{"formula": "Ba2NiSi3", "sg": "P-62m", "xc": "r2SCAN", "unscreened free-electron (Drude) plasma energy [eV]": 2.71, "minimum unscreened plasma energy over polarizations [eV]": 1.36, "lowest plasmon energy [eV]": 11.99, "solar absorptance at zero transmittance [%]": 58, "luminous transmittance T_lum for a 10 nm thin film [%]": 43, "energy width ΔE of the hyperbolic window [eV]": 0.00}